DFT results

Task: estimate the r²SCAN result for a Ga-on-Al substitution (11-fold site) in MgPtAl5 in P4/mmm, no. 123 (1/20 substitution).
Answer: ΔE_sub 0.18 eV

Task: estimate the WC result for Ga3BAs4 in P3m1, no. 156.
Answer: electronic density of states near the Fermi level (within about 0.4 eV) 0.030 states/eV per atom

Task: estimate the PBEsol result for CsSnBiI6 in P-31c, no. 163.
Answer: V/N 51.4 Å^3/atom

Q: What does r2SCAN+SOC give for the (001) face of TiAu2Zn2 in Cmcm, no. 63 (4.3 Å thin film)?
A: The surface energy per unit area is 1.08 J/m^2.

Q: What does HSE06 give for Y2Mo2O7 in Fd-3m?
A: The electronic density of states near the Fermi level (within about 0.4 eV) is 0.040 states/eV per atom, the spin polarization around the Fermi energy is 100 % and the largest on-site spin moment is 1.298 Bohr magnetons.

Q: What does rev-vdW-DF2 give for Mg5PdZn2 in Fmmm, no. 69?
A: The electronic density of states near the Fermi level (within about 0.4 eV) is 0.316 states/eV per atom.

Task: estimate the r2SCAN+D3(BJ)-ATM result for the (010) face of double perovskite MgLa2PtO6 (8.5 Å thin film).
Answer: E_vac − E_CBM 4.64 eV

Task: estimate the TASK result for the (110) face of Sr2CaMg3 in P4/mmm, no. 123 (11.5 Å thin film).
Answer: WF 2.51 eV

Task: estimate the r2SCAN+rVV10 result for a Ru-on-Ir substitution (5-fold site) in Ir5Ge7 in I4mm, no. 107 (1/15 substitution).
Answer: electronic density of states near the Fermi level (within about 0.4 eV) 0.392 states/eV per atom

Task: estimate the HSE06 result for a (100)-oriented slab of TiNiSi2 (ca. 11 Å thick, in the ordered crystal's own setting, outermost Ti sites occupied by Zr).
Answer: computed bandgap 0.00 eV

Q: What does SevenNet-0 (machine-learned potential) give for a neutral vacancy on the Al sublattice in Ga2AlP3 in Cc, no. 9 (supercell size: 48 atoms, reference: pure elements)?
A: The defect formation energy is 3.27 eV.

Q: What does HISS give for a neutral Br interstitial in RbVOBr4 in C2, no. 5 (periodic cell with 28 atoms) (remark: doubtful)?
A: The computed widest band gap in the vicinity of the Fermi level is 2.062 eV.

Q: What does HSEsol give for the (100) face of bismuth orthophosphate in Cmcm, no. 63 (7.0 Å thin film) (remark: doubtful: it includes the strain energy of another functional's geometry)?
A: The surface energy per unit area is 0.36 J/m^2.

Task: estimate the HSE06 result for a neutral Al-on-Ga antisite defect (site 6 of 7) in Ga7AlN6P2 in Cm, no. 8 (periodic cell with 32 atoms).
Answer: computed widest band gap in the vicinity of the Fermi level 0.788 eV and computed gap between the highest occupied and lowest unoccupied levels 0.788 eV

Q: What does MS0 give for the (100) face of BaMg2AgZn in I4mm, no. 107 (9.1 Å thin film)?
A: The electronic density of states near the Fermi level (within about 0.2 eV) is 0.594 states/eV per atom.

Task: estimate the PBEsol result for Ru3Ir2 in P-6m2, no. 187.
Answer: electronic density of states near the Fermi level (within about 0.4 eV) 0.879 states/eV per atom